DFT results

According to GGA-PBEsol, tetragonal CoGa$_{2}$ (space group I4/mmm, No. 139) has an incompressibility of 131 GPa.
At the GGA-PBEsol level, a neutral Y vacancy (next to 3 C) in Y6C2N (space group C2/m) (36-atom cell) (remark: doubtful: the average over energy may be far from the value at the Fermi level itself, and can even change the other way) shows a density of states within about 0.4 eV of the Fermi energy of 0.806 states/eV per atom.